Simulation summary

Task: estimate the r2SCAN result for Ni3Ga2Ge (C2/m).
Answer: density 8.16 g/cm³, energy above competing phases 21 meV/atom, cohesive energy 4.26 eV/atom and states at Fermi level 0.42 per eV per atom

Task: estimate the r2SCAN+U result for MnFe4W3O16 (C2).
Answer: shear modulus 69 GPa and Young's modulus 183 GPa